{"compound": "SnCl2 + CH3SH → Sn(CH3S)Cl + HCl TS (protolysis, gas phase)", "system": "on the singlet potential energy surface", "method": "ωB97X-D3(BJ)", "Sn-Cl distance (breaking bond) [Å]": 2.84, "MBO of the breaking Sn–Cl bond": 0.35, "H-S distance (breaking bond) [Å]": 1.89, "MBO of the breaking H–S bond": 0.26, "Sn-S distance (forming bond) [Å]": 2.51, "BO_Mayer(Sn–S) of the forming bond": 0.83}
{"compound": "gas-phase proton-transfer reaction Sn(CH3O)3Cl + CH3OH → Sn(CH3O)4 + HCl", "method": "ωB97X-D3(BJ)", "distance between the Sn and Cl atoms of the reacting bond in the first reactant [Å]": 2.31, "Mayer bond order of the reacting Sn-Cl bond in the first reactant": 0.97, "Hirshfeld charge of Sn in the first reactant [e]": 0.75, "H–O bond length (reacting bond, second reactant) [Å]": 0.96, "H-O Mayer BO (reacting bond, reactant 2)": 0.98}
{"compound": "TS for gas-phase protolytic ligand exchange between SnCl4 and (CH3)2NNH2 forming Sn(CH3N(CH3)NH)Cl3 with release of HCl", "system": "on the singlet potential energy surface", "method": "ωB97X-D3(BJ)", "Sn-Cl distance (breaking bond) [Å]": 3.20, "MBO of the breaking Sn–Cl bond": 0.21, "H-N distance (breaking bond) [Å]": 1.38, "MBO of the breaking H–N bond": 0.29, "Sn-N distance (forming bond) [Å]": 2.06, "BO_Mayer(Sn–N) of the forming bond": 0.84}